At the SCAN level, La2LuSnN (P4/mmm) shows a density of states N(E) averaged over approximately E_F ± 0.2 eV of 0.767 states/eV per atom. According to PBEsol, CrB-type vanadium monoboride (ε_[010] = -0.8%, uniaxial) has a density of states N(E) averaged over approximately E_F ± 0.2 eV of 0.299 states/eV per atom, a mean carrier speed at the Fermi energy of 4.018 10⁵ m/s, a strain-induced change in total energy of 1.172 meV per atom and a uniaxial stress (tension positive) of -5.330 GPa. At the r²SCAN level, cobalt monoboride (Cmcm) shows a density of states N(E) averaged over approximately E_F ± 0.2 eV of 0.325 states/eV per atom, a mean carrier speed at the Fermi energy of 3.295 10⁵ m/s, a ħω_p (directional average) of 3.657 eV and a direction-averaged resistivity scaling figure of merit (ρ_0λ) of 13.39 10⁻¹⁶ Ω m². According to r2SCAN+SOC, Y2HfTi3Ir4 (C222) (ε_[100] = -0.8%, uniaxial) has a density of states N(E) averaged over approximately E_F ± 0.2 eV of 0.904 states/eV per atom, a strain-induced change in total energy of 0.664 meV per atom and a uniaxial stress (tension positive) of -1.101 GPa. According to PBEsol, TaMo5Rh2 (P-4m2) (remark: doubtful) has a density of states N(E) averaged over approximately E_F ± 0.2 eV of 1.181 states/eV per atom. At the HSE06 level, MnCo2In3 (Cmmm) (remark: doubtful: the cell isn't fully relaxed) shows a density of states N(E) averaged over approximately E_F ± 0.2 eV of 0.311 states/eV per atom, a spin polarization around the Fermi energy of -32.52 % and a highest spin moment of any atom of 4.059 μ_B. According to LDA, W2MoSi (Ama2) (remark: doubtful) has a density of states N(E) averaged over approximately E_F ± 0.2 eV of 0.438 states/eV per atom. At the HSE12s level, AuSnSb (Pmn21) shows a density of states N(E) averaged over approximately E_F ± 0.2 eV of 0.348 states/eV per atom. At the r²SCAN level, ZrTiRu2N4 (Pmmm) shows a density of states N(E) averaged over approximately E_F ± 0.2 eV of 0.521 states/eV per atom, a spin polarization around the Fermi energy of -46.74 % and a highest spin moment of any atom of 0.398 μ_B. At the LDA (VWN) level, Sc2HfCdC (P4/mmm) shows a density of states N(E) averaged over approximately E_F ± 0.2 eV of 0.774 states/eV per atom. According to r²SCAN, Ba2N2H (C2/c) (+2% biaxial strain in the (001) plane, other dimensions held) has a density of states N(E) averaged over approximately E_F ± 0.2 eV of 0.413 states/eV per atom, a strain-induced change in total energy of 3.329 meV per atom and a mean in-plane stress (negative in compression) of 1.171 GPa. At the r²SCAN level, Pd4Ni (I4/mmm) shows a density of states N(E) averaged over approximately E_F ± 0.2 eV of 1.032 states/eV per atom, a spin polarization around the Fermi energy of -58.47 %, a polycrystalline shear modulus in the Voigt-Reuss-Hill approximation of 64.48 GPa, a Hill-averaged Young's modulus of 173.4 GPa, a c11 of 278.9 GPa and a c12 of 113.7 GPa. At the BLYP level, Au2AgZn (P4/mmm) (at 12 GPa) (remark: doubtful: it relaxed to a cell whose proportions differ from the given one's by over 8%) shows a density of states N(E) averaged over approximately E_F ± 0.2 eV of 0.265 states/eV per atom and a mean carrier speed at the Fermi energy of 11.71 10⁵ m/s. At the HSE06 level, Zr5Zn (P-62m) shows a density of states N(E) averaged over approximately E_F ± 0.2 eV of 0.478 states/eV per atom. According to HSE06, MgTaPd6 (P4/mmm) has a density of states N(E) averaged over approximately E_F ± 0.2 eV of 0.216 states/eV per atom. According to r²SCAN, NdRuAsO (P4/nmm) (remark: doubtful: the cell isn't fully relaxed) has a density of states N(E) averaged over approximately E_F ± 0.2 eV of 0.279 states/eV per atom, a spin polarization around the Fermi energy of 15.04 % and a highest spin moment of any atom of 2.703 μ_B. At the HSE06 level, MoNiGe (P-6m2) shows a density of states N(E) averaged over approximately E_F ± 0.2 eV of 0.770 states/eV per atom, a mean carrier speed at the Fermi energy of 3.316 10⁵ m/s, a polycrystalline shear modulus in the Voigt-Reuss-Hill approximation of 77.67 GPa, a Hill-averaged Young's modulus of 209.4 GPa, a c11 of 327.9 GPa and a c12 of 233.8 GPa. At the HSE06 level, In4AsP3 (Pm-3m) (ε_[110] = -2%, uniaxial) (remark: doubtful: the k-mesh, or the interpolation on it, may be too coarse) shows a density of states N(E) averaged over approximately E_F ± 0.2 eV of 0.350 states/eV per atom. According to PBEsol, CaVB4 (P6/mmm) (at the lattice parameters of CaNbB4) has a density of states N(E) averaged over approximately E_F ± 0.2 eV of 0.424 states/eV per atom, a ħω_p (directional average) of 3.891 eV, an ω_p (basal plane) of 4.319 eV, an ω_p ∥ c of 2.846 eV, a direction-averaged resistivity scaling figure of merit (ρ_0λ) of 12.54 10⁻¹⁶ Ω m² and an in-plane ρλ product of 10.65 10⁻¹⁶ Ω m². At the HSE06 level, Fe2CoSn (F-43m) shows a density of states N(E) averaged over approximately E_F ± 0.2 eV of 0.530 states/eV per atom, a spin polarization around the Fermi energy of -60.33 % and a highest spin moment of any atom of 3.203 μ_B. At the BEEF-vdW level, BaNiPF (P4/nmm) (under biaxial strain of -1.6% in the (001) plane) shows a density of states N(E) averaged over approximately E_F ± 0.2 eV of 0.441 states/eV per atom, a strain-induced change in total energy of 3.023 meV per atom and a mean in-plane stress (negative in compression) of -1.586 GPa. At the r2SCAN+D4 level, Ag3Cu (Pmm2) shows a density of states N(E) averaged over approximately E_F ± 0.2 eV of 0.288 states/eV per atom and a mean carrier speed at the Fermi energy of 12.02 10⁵ m/s. At the mBEEF level, Ta2Se3 (P21/m) (-1.2% biaxial strain in the (100) plane) shows a density of states N(E) averaged over approximately E_F ± 0.2 eV of 0.385 states/eV per atom. According to r²SCAN, La2Ni2Zn (Immm) has a density of states N(E) averaged over approximately E_F ± 0.2 eV of 0.765 states/eV per atom, a ħω_p (directional average) of 3.412 eV and a direction-averaged resistivity scaling figure of merit (ρ_0λ) of 15.88 10⁻¹⁶ Ω m².